{"compound": "amorphous InGaZnO4", "system": "O atom (bonded to 2 Ga and 1 Zn; 3.40 Å from the defect) at an O vacancy holding one H (charge -1; as H on metal; the missing O was bonded to 2 In, 1 Ga and 1 Zn; nearest metals Zn at 1.6 Å, Ga at 2.2 Å, In at 2.4 Å, Ga at 3.1 Å and In at 3.3 Å)", "method": "HSE06 on r2SCAN geometries", "remark": "such values missed their lab check; a learned potential made the glass; metals trap two of the electrons, and in HSE06 such forms are almost never as stable as charge +1", "electric quadrupole coupling constant C_Q of the O-17 nucleus [MHz]": 4.10}